DFT results

Rb$_2$AgRuBr$_6$ [P$\bar{3}$m1, No. 164]
functional: r²SCAN
total magnetic moment per atom: 0.0 μB/atom

LiLaAg$_2$Sb$_2$ [P$\bar{3}$m1, No. 164]
functional: PBE
total magnetic moment per atom: 0.0 μB/atom

Zr$_6$VSiC$_2$ [Fm$\bar{3}$m, No. 225]
functional: PBE
total magnetic moment per atom: 0.3 μB/atom

CuMnSI [P4/nmm, No. 129]
functional: PBE
total magnetic moment per atom: 0.0 μB/atom